{"compound": "ruthenium", "space_group": "P6_3/mmc", "system": "vacancy-mediated Ca diffusion, on Ru's site, paired with a vacancy of Ru", "method": "DFT (r2SCAN)", "Bader atomic charge of calcium in the transition-state configuration [e]": 1.17, "transition-state calcium magnetic moment [μB]": 0, "transition-state relaxation volume [Å³]": 6.4, "d_min(Ca-Ru) at the TS [Å]": 2.65}